DFT results

According to MS-PBEl, HgMnSeTe (P3m1) (remark: not the ground state; doubtful: it includes the strain energy of another functional's geometry) has a heat of formation of -0.35 eV per atom.
At the HSEsol level, Pt5 Rh1 (P4/mmm, No. 123) shows a density of states within about 0.2 eV of the Fermi energy of 1.344 states/eV per atom.
According to MS-B86bl, LaSn2Sb (P4/mmm) (remark: doubtful: it includes the strain energy of another functional's geometry) has a heat of formation of -0.66 eV per atom.
According to HSE, lanthanum lutetium oxide (P-6m2, No. 187) has a heat of formation of -3.40 eV per atom.